Compound, Symmetry, Case, Method, Remark, Defect formation enthalpy ΔH_f [eV]
V5RuSi2, "P-4m2, No. 115", "neutral ruthenium-site vacancy, 32-atom supercell, referenced to the pure elements", DFT (PBEsol), -, 3.83
Sc4AgCu2Zn, "R-3m, No. 166", "neutral silver-site vacancy, 32-atom supercell, referenced to the pure elements", hybrid DFT (HSE06), doubtful: it includes the strain energy of another functional's geometry, 1.18
TiWRu3Co3, "P-4m2, No. 115", "neutral cobalt-site vacancy (next to 2 Co, 6 Ru, 2 Ti and 2 W), 32-atom supercell, referenced to the pure elements", DFT (r2SCAN), -, 1.98
Mg6IrPd2, "P-3m1, No. 164", "neutral palladium-site vacancy, 36-atom supercell, referenced to the pure elements", hybrid DFT (HSE06), doubtful: it includes the strain energy of another functional's geometry, 2.29
NbRuAu, "Cmcm, No. 63", "neutral niobium-site vacancy, 36-atom supercell, referenced to the pure elements", DFT (PBEsol), -, 2.89
CaRhZn, "C2/m, No. 12", "neutral rhodium antisite on the zinc site, 36-atom supercell, referenced to the pure elements", DFT (r2SCAN), -, -0.06
MgSc2Sn, P4/mmm, "neutral Sc-on-Sn antisite, 32-atom cell, from the pure elements", MACE-MPA-0 (machine-learned potential), -, 2.32
ZrIrGa5, "P4/mmm, No. 123", "neutral iridium-site vacancy, 28-atom supercell, referenced to the pure elements", optB88-vdW, doubtful: it includes the strain energy of another functional's geometry, 1.07
BeZnSn2As4, "I-42m, No. 121", "neutral tin-site vacancy, 32-atom supercell, referenced to the pure elements", hybrid DFT (HSE06), doubtful: it includes the strain energy of another functional's geometry, 4.49
CuIrGeS4, "Imma, No. 74", "neutral iridium antisite on the germanium site, 28-atom supercell, referenced to the pure elements", SOGGA11, doubtful, 0.44
SrMg9Pd3, "P-1, No. 2", "neutral palladium-site vacancy (next to 10 Mg), 26-atom supercell, referenced to the pure elements", DFT (r2SCAN), doubtful: it includes the strain energy of another functional's geometry, 2.45
GaAl2BAs4, "R3m, No. 160", "neutral aluminum antisite on the arsenic site (next to 1 Al and 3 B), 32-atom supercell, referenced to the pure elements", SOGGA, -, 1.64
LaRuPd2Al4, "R-3m, No. 166", "neutral nitrogen interstitial, 32-atom supercell, referenced to the pure elements", r2SCAN+SOC, doubtful: it includes the strain energy of another functional's geometry, -1.57
VZn7, Fm-3m, "neutral Zn vacancy (next to 12 Zn), 32-atom cell, V-rich", PET-OMat-S (machine-learned potential), -, -0.31
Ti2PtSi2, P4/mbm, "neutral Ti vacancy, 30-atom cell, from the pure elements", r2SCAN+SOC, -, 2.33
Zr5AlSb3, "P63/mcm, No. 193", "neutral antimony antisite on the aluminum site, 36-atom supercell, referenced to the pure elements", hybrid DFT (HSE06), doubtful: it includes the strain energy of another functional's geometry, -0.08
CsIn5S8, "C2/m, No. 12", "neutral indium-site vacancy (site 2 of 3), 28-atom supercell, referenced to the pure elements", DFT (LDA), doubtful: it includes the strain energy of another functional's geometry, 3.65
Ga7N2P3As2, "P1, No. 1", "neutral native nitrogen interstitial, 28-atom supercell, referenced to the pure elements", DFT (r2SCAN), -, 1.92
MgZn2SeTe2, "P3m1, No. 156", "neutral zinc antisite on the tellurium site (next to 3 Mg and 1 Zn), 24-atom supercell, referenced to the pure elements", DFT (r2SCAN), -, 3.98
Cr4AuGaC2, "P-6m2, No. 187", "neutral chromium-site vacancy (site 2 of 2), 32-atom supercell, referenced to the pure elements", SevenNet-l3i5 (machine-learned potential), -, 0.98
Mg3Y2Cu, R-3m, "neutral Cu vacancy, 24-atom cell, from the pure elements", hybrid DFT (HSE06), doubtful: it includes the strain energy of another functional's geometry, 1.19
Sr2Pt3AgSn4, "P-4m2, No. 115", "neutral tin-site vacancy (site 3 of 3), 30-atom supercell, referenced to the pure elements", DFT (PBEsol), -, 1.78
Sc4In3AlN8, "Pm, No. 6", "neutral aluminum antisite on the indium site (site 2 of 3), 32-atom supercell, referenced to the pure elements", r2SCAN+rVV10, -, -2.14
Au4Ag5InSn2, "P3m1, No. 156", "neutral silver antisite on the indium site, 48-atom supercell, referenced to the pure elements", DFT (PBEsol), doubtful, -0.25
Na2LiCoH6, "P-3m1, No. 164", "neutral cobalt antisite on the lithium site, 60-atom supercell, referenced to the pure elements", hybrid DFT (HSE06), -, 0.79
TaW5Mo2, "I4/mmm, No. 139", "neutral molybdenum antisite on the tantalum site, 32-atom supercell, referenced to the pure elements", MS-PBEl, doubtful: it includes the strain energy of another functional's geometry, 0.34
La3RhPt2Sn3, "P31m, No. 157", "neutral tin-site vacancy, 27-atom supercell, referenced to the pure elements", DFT (r2SCAN), -, 2.34
Bi2InSe4Cl, "C2/m, No. 12", "neutral selenium-site vacancy (next to 1 Bi and 2 In), 24-atom supercell, referenced to the pure elements", hybrid DFT (HSE06), doubtful: it includes the strain energy of another functional's geometry, 2.55
Zr3RuZn2, "P-3m1, No. 164", "neutral boron interstitial, 36-atom supercell, referenced to the pure elements", vdW-DF2, doubtful: it includes the strain energy of another functional's geometry, 0.69
Cd5ZnS6, Pm, "neutral S vacancy (site 2 of 6), 24-atom cell, from the pure elements", MACE-MPA-0 (machine-learned potential), -, 2.48
ScSi2NbO8, "I-4, No. 82", "neutral niobium-site vacancy, 48-atom supercell, referenced to the pure elements", BEEF-vdW, doubtful: it includes the strain energy of another functional's geometry, 16.41
In5NP2As2, "Cm, No. 8", "neutral arsenic antisite on the phosphorus site (site 2 of 2), 30-atom supercell, referenced to the pure elements", PET-OMat-S (machine-learned potential), -, 0.04